Computed values

DFT-r2SCAN gives BiW2O6 [C2/c] a D_calc of 9.75 g/cc, a formation energy with respect to competing phases of 105 meV per atom and a density of states at the Fermi level of 0.35 per eV per atom.

DFT-r2SCAN gives Ta14InGa3SnC10 [P3m1] a D_calc of 13.16 g/cc, a formation energy with respect to competing phases of 17 meV per atom, a cohesive energy Ec of 7.56 eV per atom and a density of states at the Fermi level of 0.24 per eV per atom.

DFT (LDA) predicts that ScZr5Cu2Ga2Si7S2 [Pmmn] has a D_calc of 5.65 g/cc, a formation energy with respect to competing phases of 48 meV per atom and a density of states at the Fermi level of 0.34 per eV per atom.

DFT-r2SCAN predicts that Zr3C2Bi2 [R-3m] has a D_calc of 8.33 g/cc, a formation energy with respect to competing phases of -33 meV per atom, a cohesive energy Ec of 6.05 eV per atom and a density of states at the Fermi level of 0.22 per eV per atom.

r2SCAN+rVV10 gives Bi4GeTe7 [P-3m1] a D_calc of 7.44 g/cc, a formation energy with respect to competing phases of 11 meV per atom and a cohesive energy Ec of 2.87 eV per atom. In the lab, it shows a density of 7.638 g/cm³ (trigonal, calculated from lattice parameters).

DFT-r2SCAN predicts that PtO2 [Pa-3] has a D_calc of 12.67 g/cc, a formation energy with respect to competing phases of 54 meV per atom and a cohesive energy Ec of 4.36 eV per atom. Experimentally, PtO2 (P-3m1) has a density of 10.2 g/cm³.

r2SCAN+rVV10 gives PbCdS2 [Fd-3m] a D_calc of 6.94 g/cc, a formation energy with respect to competing phases of 34 meV per atom and a cohesive energy Ec of 3.34 eV per atom.

DFT-r2SCAN predicts that LiCaLaTeO6 [Pc] has a D_calc of 5.54 g/cc, a formation energy with respect to competing phases of 6 meV per atom and a cohesive energy Ec of 5.24 eV per atom.